{"compound": "O vacancy plus 2 H near the a-SiO2/a-InGaZnO4 heterointerface, model 2", "system": "depth in a-InGaZnO4 = 1.3 Å, relative to interface 2", "method": "DFT-HSE06", "remark": "one site in one model; not checked against measurements", "binding energy (positive if bound) relative to 2 free H atoms (charge 0 before and after) [eV]": 4.24}
{"compound": "O vacancy decorated with 2 H atoms near the amorphous Al2O3/amorphous InGaZnO4 interface", "system": "depth in a-InGaZnO4 = 6.4 Å, relative to interface 1", "method": "DFT-HSE06", "remark": "one site in one model; the defect moves or rebonds away from this site; a lower structure may be missing; the passivant doesn't stay bonded at the defect; its depth differs with its charge; not checked against measurements", "binding energy (positive if bound) relative to 2 free H atoms (Fermi level at the VBM of amorphous InGaZnO4) [eV]": 10.01, "binding energy (positive if bound) relative to 2 free H atoms (Fermi level at mid-gap of amorphous InGaZnO4) [eV]": 7.39}